First-principles data

## tetragonal LiBeAs (space group P4/nmm, tetragonal), +1% uniaxial strain along [100]
PET-OMat-S (machine-learned potential) results
lowest optical phonon at the zone centre (negative if imaginary): 120.1 cm⁻¹

## tetragonal FePdNiPt (space group P4/mmm, tetragonal), +2.4% biaxial strain in the (001) plane, other dimensions held
EAM (force field) results
energy relative to the unstrained cell: 17.64 meV/atom
mean in-plane stress, positive in tension: 8.415 GPa

## CdMnSe2 (space group R-3m), -2.4% biaxial strain in the (0001) plane
PBEsol results
strain normal to the (0001) plane: 2.471 %

## monoclinic InSc₃O₆ (space group Cm, monoclinic), +2.4% biaxial strain in the (010) plane
PBE results
remark: doubtful
hole mass (harmonic mean over directions): 3.136 m_e

## rhombohedral Cd₂SSe (space group R3̄m, rhombohedral), at 2 GPa
r2SCAN+rVV10 results
calculated smallest direct gap: 0.322 eV

## tetragonal NaBiSn₂O₆ (space group P4mm, tetragonal), at 1.5 GPa
PBE results
calculated smallest direct gap: 1.704 eV

## InGaSe2 (space group R3m), +2% biaxial strain in the (0001) plane
LDA results
energy relative to the unstrained cell: 5.997 meV/atom
mean in-plane stress, positive in tension: 1.797 GPa

## trigonal Al₄SeS₃ (space group P3m1, trigonal), on the lattice of Ga4SeS3
PBE+D3(BJ) results
remark: without LO-TO splitting
highest zone-center phonon: 486 cm-1

## tetragonal Co₂Cu (space group P4/mmm, tetragonal)
PBE results
volume: 13.7 Å³/atom

## L10 NiCu (space group P4/mmm)
EAM (force field) results
volume: 11.3 Å³/atom

## cubic PbHfO₃ (space group Pm3̄m, cubic)
PBE results
remark: doubtful
density: 10.04 g/cm³
mean distance to the nearest neighbour: 2.249 Å
mean distance from the Hf site to its 6 nearest neighbours: 2.077 Å

## corundum-type Ti₂O₃ (space group R3̄c, rhombohedral), +2% biaxial strain in the (10-10) plane
LDA results
calculated band gap: 0.00 eV
observed: unstrained Ti2O3 (corundum, R-3c): band gap = 0.2 eV (approximate, semiconducting phase below 390 K)